Simulation summary

Q: What does PBE+D3(BJ) give for AlAuNBr (space group R3m)?
A: The density is 6.605 g/cm^3, the mean distance to the closest neighbouring atom is 2.127 Å, the lattice parameter a is 3.807 Å, the cell parameter along the c axis is 19.10 Å and the average Au-site bond length (3 nearest neighbors) is 2.205 Å.

Q: What does MACE-MPA-0 (machine-learned potential) give for SnGe2Se3 (space group C2/m)?
A: The volume is 24.2 Å³ per atom.